Al4GeO8 (C2/m), Cd substituting for Al (6-fold site), 1 in 8 | r²SCAN | net spin moment of the cell: 0.999 μB | largest spin moment on one atom: 0.260 μB
TiWO5 (Pmc21), neutral O vacancy (site 5 of 5), 28-site supercell | r²SCAN | net spin moment of the cell: 2 μB | largest spin moment on one atom: 0.582 μB